| Crystal | Space group | Case | Functional | Remark | Energy of formation [eV] |
|---|---|---|---|---|---|
| spinel CdCr2S4 | Fd-3m | neutral Cr vacancy, 28-atom cell, from the pure elements | SevenNet-0 (machine-learned potential) | - | 3.58 |
| TiSnSe4 | P3m1 | neutral Se vacancy (site 2 of 4), 24-atom cell, from the pure elements | LDA | doubtful: it includes the strain energy of another functional's geometry | 1.28 |
| Ge2Sc2Te5 | P-3m1, No. 164 | V_Ge^0 center, vs. pure elements, 36 atoms/cell | rVV10 | - | 0.40 |
| NbAsP | C2/m | neutral Nb-on-P antisite, 36-atom cell, from the pure elements | r²SCAN | doubtful: it includes the strain energy of another functional's geometry | 2.07 |
| Li3In | I4/mmm | neutral Li vacancy (site 2 of 2), 32-atom cell, Li-rich | r²SCAN | - | 1.02 |
| Mg4SiGe | P4/mmm, No. 123 | Mg_Si^0 center, vs. pure elements, 24 atoms/cell | LAK | doubtful: it includes the strain energy of another functional's geometry | 2.63 |
| Ba5Ge3 | P4/ncc, No. 130 | Ge_i^0 center, 32-atom host supercell, Ba-rich regime | PET-OMAD-S (machine-learned potential) | - | 1.69 |
| TaTiPb2O6 | P4/mmm, No. 123 | V_Pb^0 center, vs. pure elements, 30 atoms/cell | PBE | - | -1.52 |
| Al2Ga6P7As | P3m1, No. 156 | P_Ga^0 center (site 2 of 6), vs. pure elements, 48 atoms/cell | r²SCAN | - | 3.05 |
| NbW3Se8 | P-6m2 | neutral W vacancy (site 2 of 2), 36-atom cell, from the pure elements | r2SCAN+rVV10 | - | 5.13 |
| WTaS2Se2 | P-6m2, No. 187 | V_Ta^0 center, vs. pure elements, 24 atoms/cell | PBEsol | doubtful: it includes the strain energy of another functional's geometry | 3.43 |
| BiSbTe3 | - | V_Bi^0 center in a sheet, vs. pure elements, 20 atoms/cell | r2SCAN+rVV10 | doubtful: it includes the strain energy of another functional's geometry | 2.22 |
| WRh3 | P63/mmc | neutral W vacancy, under +1% of biaxial strain in the (0001) plane, 24-atom cell, Rh-rich | PBE | - | 1.67 |
| Al12NbTa2Ti | Pmmm, No. 47 | Nb_Al^0 center (site 5 of 6), vs. pure elements, 32 atoms/cell | PET-OMat-S (machine-learned potential) | - | 0.97 |
| NaBaBi | P31m | neutral Na interstitial, 27-atom cell, from the pure elements | PBEsol | doubtful | 1.31 |
| Cu2BaSe2 | I4/mmm, No. 139 | Cu_Se^0 center, vs. pure elements, 25 atoms/cell | optB88-vdW | - | 2.74 |